Calculated properties

With DFT-r2SCAN, we obtain for UTiNb2O10 (uranium titanium niobium oxide) in No. 70 an average Bader volume of U of 14.8 Å3, an average Bader volume of Ti of 6.7 Å3, an average Bader volume of Nb of 9.8 Å3 and an average Bader volume of O of 15.0 Å3.
With DFT-r2SCAN, we obtain for Hf6Fe16Si7 in Fm-3m an average Bader volume of Hf of 14.7 Å3, an average Bader volume of Fe of 12.3 Å3 and an average Bader volume of Si of 14.3 Å3.